hydroxylated m-ZrO₂(-111) slab with 4.5 bridge-bonded OH per nm² of surface, Si atom (bonded to 4 H, and to 2 O of the surface) of intact adsorbed SiH4, coverage 0.75 per nm²; PBEsol ΔSCF on r²SCAN+rVV10 geometries (remark: not checked against measurements; a bond of the surface opens); ΔBE(Si 2p3/2) vs. gas-phase SiH₄ (reference Si bonded to 4 H) -1.96 eV
β-Si3N4(0001) with 6.0 NH2 and 6.0 NH per nm², Si atom (in a molecule with no bond to the surface; bonded to 3 O and C) of intact adsorbed SiPh(OMe)3, coverage 0.67 per nm²; PBEsol ΔSCF on r²SCAN+rVV10 geometries (remark: not checked against measurements); Si 2p3/2 core-level shift vs. Si bonded to 3 O and C in gas-phase SiPh(OMe)3 -0.57 eV
hydroxylated m-HfO₂(-111) with 2.3 terminal OH, 2.3 bridging OH and 2.3 H₂O per nm², Si atom (bonded to 3 C and Cl) of intact adsorbed SiMe3Cl, coverage 0.76 per nm²; HSE06 ΔSCF on r²SCAN+rVV10 geometries (remark: not checked against measurements); Si 2p3/2 CLS (ref.: Si bonded to 3 C and 1 Cl in gas-phase TMSCl) -0.34 eV